First-principles data

formula; symmetry; lab value; theory; magnetic moment per atom [Bohr magnetons per atom]
calcite-type iron borate; R-3c; -; r²SCAN+U; 0.00
Sc-Ti compound ScTi; Pmmn; -; r²SCAN; 0.00
cesium strontium copper bromide Cs3SrCu2Br9; P-3m1; -; r²SCAN+rVV10; 0.00
cesium rubidium cerium chloride Cs2RbCeCl6; Fm-3m; -; r²SCAN+U; 0.10
Nb-V-Mo compound Nb4VMo; P-3m1; -; r²SCAN; 0.18
ScFeNiGe2; I-4m2; -; r²SCAN; 0.00
cesium potassium nickel chloride CsKNi2Cl8; R-3; -; r²SCAN+U+rVV10; 0.00
NiLa3GeS7; P1; -; r²SCAN; 0.00
manganese iridium antimonide MnIrSb6; C2/m; -; r²SCAN+rVV10; 0.00
Zn2CeLaAs2O2; P4mm; -; r²SCAN; 0.12
Fe3CrV4O16; C2; -; r²SCAN+U; 0.00
PaPu4O10; I4/m; -; r²SCAN; 1.13
V-Pd-Bi compound V2Pd9Bi; P4/mmm; -; r²SCAN; 0.00
VBr2; P-3m1; -; r²SCAN+U+rVV10; 0.00
potassium cerium plutonium sulfide K3Ce3PuS8; R-3m; -; r²SCAN+rVV10; 0.47
indium chromium selenide InCr5Se8; F-43m; -; r²SCAN; 1.21
Zr-Ti-Al compound ZrTi2Al; P4/mmm; -; r²SCAN; 0.00
Ti-Fe-Ga compound TiFe6Ga; P4/mmm; -; r²SCAN; 1.65
La-Ir-In compound La4IrIn; C2/c; -; r²SCAN; 0.10
Cs3Ag2PbCl9; P-3m1; -; r²SCAN+rVV10; 0.00
CsCeCo2F8; R-3; -; r²SCAN+U; 0.00
La2Fe2In; P4/mbm; -; r²SCAN; 0.79
rubidium neptunium vanadium chloride RbNpVCl6; P-31c; -; r²SCAN+U+rVV10; 0.00
strontium tantalum oxide Sr3TaO6; C2/m; -; r²SCAN; 0.10
Sc-Hf-Al compound Sc2Hf2Al; Cmcm; -; r²SCAN; 0.00
Ti-Mo-Al compound Ti6MoAl; R-3m; -; r²SCAN; 0.00
cobalt aluminum oxide Co2AlO4; Imma; -; r²SCAN+U; 0.00
manganese plutonium iodide MnPuI6; P-31m; -; r²SCAN+U+rVV10; 0.00
potassium plutonium chloride K2PuCl6; C2/m; -; r²SCAN+U; 0.44
MnSbO4; I4_1md; -; r²SCAN+U; 0.67
sodium calcium neptunium sulfide Na3Ca2NpS6; C2/m; -; r²SCAN; 0.17
Ce2Ni7-type Co7Gd2; -; Co7Gd2 (phase not stated): saturation moment per atom = 0.267 μB (4.2 K, crystalline compound); r²SCAN; 0.47